Simulation summary

compound & system & functional & remark & quadrupole coupling eQVzz/h of ¹¹⁵In [MHz] \\
\hline
c-indium oxide & vanadium replacing In, charge 0, spin 1, on the In site with 6 O at a mean 2.19 Å, about C2 symmetry, nucleus: In with 6 O at 2.14 to 2.23 Å, 3.33 Å from the atom with the most spin, mean of 2 alike & DD-PBE0 on HSE06 geometries & the sign means little, as η is near 1 & 95.9 \\